r2SCAN+rVV10 predicts that a lone Mg atom adsorbed on H-covered Ge(100)-2×1 (two H per dimer, one on each Ge atom) (remark: this method missed its lab check on barriers) has a lowest hopping diffusion barrier of 0.185 eV and an activation energy for adatom hopping in the second easiest direction of 0.231 eV.
DFT-PBEsol gives a single Bi adatom on Au(111) (remark: the same calculation in r2SCAN+rVV10 missed its lab check on barriers) a lowest hopping diffusion barrier of 0.162 eV.
DFT-PBEsol gives an isolated W adatom on 2 ML of pseudomorphic Ta on Mo(110) (remark: not checked against measurements; the added element's arrangement is assumed) a lowest hopping diffusion barrier of 0.628 eV.
HSE06//r2SCAN+rVV10 gives a single Fe adatom on monolayer h-BN (remark: the same calculation in r2SCAN+rVV10 missed its lab check on barriers; it may desorb before it hops) a lowest hopping diffusion barrier of 0.116 eV.
r2SCAN+rVV10 gives a single S adatom on the Rh(100) surface (remark: this method missed its lab check on barriers; the program warned about an electronic state) a lowest hopping diffusion barrier of 1.155 eV.
rev-vdW-DF2 gives a single In adatom on TiN(111), with a full layer of F in the places of the next N (remark: the same calculation in r2SCAN+rVV10 missed its lab check on barriers; an idealized termination) a lowest hopping diffusion barrier of 0.056 eV.
RPBE gives a single Ni atom adsorbed on Ir(111) at a biaxial strain of −1.5% (remark: not checked against measurements) a lowest hopping diffusion barrier of 0.194 eV.
r2SCAN+rVV10 predicts that Sn/1T-ZrS$_2$ monolayer (single adatom) (remark: this method missed its lab check on barriers; may depend on the cell and k-mesh) has a lowest hopping diffusion barrier of 0.455 eV.
rev-vdW-DF2 gives a single O adatom on bare CoSi2(111), ending in a Si-Co-Si trilayer (remark: the same calculation in r2SCAN+rVV10 missed its lab check on barriers) a lowest hopping diffusion barrier of 0.538 eV.
rev-vdW-DF2 predicts that a single Pt adatom on uncoated MgO(100) (remark: the same calculation in r2SCAN+rVV10 missed its lab check on barriers) has a lowest hopping diffusion barrier of 0.968 eV.
r2SCAN+rVV10 gives a single Al atom adsorbed on monolayer WSe$_2$ (remark: this method missed its lab check on barriers; the program warned about an electronic state) a lowest hopping diffusion barrier of 0.169 eV.
DFT-PBEsol gives a single Mo adatom on Al(111) with Mg in a quarter of its top layer (remark: not checked against measurements; the adatom is metastable, as it's lower once it enters or rearranges the surface; functionals disagree on its spin; the added element's arrangement is assumed) a lowest hopping diffusion barrier of 0.640 eV and an exchange-mechanism migration barrier of the adatom at the surface of 0.431 eV.
HSE06//r2SCAN+rVV10 predicts that an individual Al adatom on a bare (-111)-oriented monoclinic HfO$_2$ substrate (remark: the same calculation in r2SCAN+rVV10 missed its lab check on barriers) has a lowest hopping diffusion barrier of 0.984 eV and an activation energy for adatom hopping in the second easiest direction of 1.167 eV.
RPBE predicts that a single Nb adatom on W(110) (remark: the same calculation in r2SCAN+rVV10 missed its lab check on barriers) has a lowest hopping diffusion barrier of 0.617 eV.
DFT-PBEsol gives a single W adatom on the Ti(0001) surface (remark: the same calculation in r2SCAN+rVV10 missed its lab check on barriers; the program warned about an electronic state; functionals disagree on its spin) a lowest hopping diffusion barrier of 0.180 eV and an exchange-mechanism migration barrier of the adatom at the surface of 0.602 eV.
DFT-PBEsol gives a single W atom adsorbed on Cu(110) at a biaxial strain of −1.5% (remark: not checked against measurements; the adatom is metastable, as it's lower once it enters or rearranges the surface; the adatom is partly embedded, or the surface buckles under it) a lowest hopping diffusion barrier of 0.219 eV, an activation energy for adatom hopping in the second easiest direction of 2.369 eV and an exchange-mechanism migration barrier of the adatom at the surface of 0.008 eV.
r2SCAN+rVV10 predicts that F/1T-HfS$_2$ monolayer (single adatom) (remark: this method missed its lab check on barriers; may depend on the cell and k-mesh) has a lowest hopping diffusion barrier of 0.839 eV.